First-principles data

formula; symmetry; method; result
Ba2VO4; Pnma; r2SCAN+U; "hole mass (along a) 15 m_e; hole mass (along b) 17 m_e; hole mass (along c) 21 m_e"
calcium silver oxide (CaAg2O4); I4_1/a; DFT (r2SCAN); "hole mass (in the ab plane) 3.7 m_e; hole mass (along c) 7.7 m_e"
Ag2SbPS4; Cm; DFT (r2SCAN); "hole mass (at 12° from the normal to the ab plane) 0.71 m_e; hole mass (at 12° from a) 2.1 m_e; hole mass (along b) 3.5 m_e"
C6H6MnN4S2; P21/c; r2SCAN+rVV10; hole mass (along b) 19 m_e
Rb4OIBr; Cmcm; r2SCAN+rVV10; "hole mass (along a) 0.97 m_e; hole mass (along c) 1.0 m_e"
K6Ge2O7; P2_1/c; DFT (r2SCAN); "hole mass (along b) 14 m_e; hole mass (at 2° from c) 14 m_e"
silver gold aluminum fluoride (Ag2AuAlF6); C2/m; DFT (r2SCAN); "hole mass (at 10° from [10−1]) 2.1 m_e; hole mass (at 9° from [101]) 4.4 m_e; hole mass (along b) 9.4 m_e"
FrZnGaF6; Imma; DFT (r2SCAN); "hole mass (along a) 1.0 m_e; hole mass (along c) 4.6 m_e; hole mass (along b) 5.8 m_e"
barium tungsten oxide (Ba3WO6); R-3; DFT (r2SCAN); "hole mass (in the ab plane) 7.5 m_e; hole mass (along c) 11 m_e"
Na2PbUBr8; P2/m; r2SCAN+U; "hole mass (along [101]) 0.30 m_e; hole mass (along b) 3.8 m_e; hole mass (at 3° from [10−1]) 44 m_e"
copper tantalum vanadium telluride (Cu6TaVTe8); P-4m2; r2SCAN+rVV10; "hole mass (in the ab plane) 0.57 m_e; hole mass (along c) 0.54 m_e"
CsNa(BH4)2; R-3m; DFT (r2SCAN); "hole mass (in the ab plane) 4.0 m_e; hole mass (along c) 5.6 m_e"